Calculated properties

1. α-cristobalite SiO2(101) with 4.9 single silanols per nm², band of the Si-O stretch of OH bonded to Si (one mode per cell) at the reacting site before the step O-HfCl(OH)2* + H2O → O-Hf(OH)3* + HCl (earlier: HfCl4 binds at O-H and loses Cl as HCl, then H2O replaces the grafted group's Cl with OH, releasing HCl (twice)), 1.6 nm² cell: r2SCAN+rVV10 (remark: not checked against measurements) infrared intensity (per cell, field normal to the surface) 55 km/mol